DFT results

Formula, Symmetry, Method, Elastic compliance sum S11 + S12 at 0 K [1/TPa], 0 K compliance matrix element S13 [1/TPa], 0 K compliance matrix element S33 [1/TPa]
trigonal silver gallium aluminum oxide (Ag₂GaAlO₄), P-3m1, r²SCAN, 2.89, -0.45, 2.29